DFT results

Formula & Space group & Theory & Formation enthalpy [eV per atom] \\
\hline
DyCsSe$_2$ (dysprosium cesium selenide) & R$\bar{3}$m & MACE-MPA-0 (machine-learned potential) & -1.74 \\